DFT results

SevenNet-l3i5 (machine-learned potential) gives RhNiCu2Al4 (Immm) a heat of formation of -0.58 eV per atom. PET-OMat-S (machine-learned potential) gives SnPb2STe2 (C2/c) a heat of formation of -0.39 eV per atom. DFT (PBEsol) gives Ag2CuIn2 (I4/mmm) a heat of formation of 0.07 eV per atom. mBEEF predicts that CePtPO (P4/nmm) (remark: doubtful: it includes the strain energy of another functional's geometry) has a heat of formation of -2.00 eV per atom.